Simulation summary

Formula  Symmetry  Functional  Result
CuAg3Ge2S6  P1  PET-OMAD-S (machine-learned potential)  energy of formation -0.25 eV per atom
Pd7InSb2  I4/mmm  PET-MAD-S 1.6 (machine-learned potential)  lowest optical phonon at the zone centre (negative if imaginary) 64.58 cm⁻¹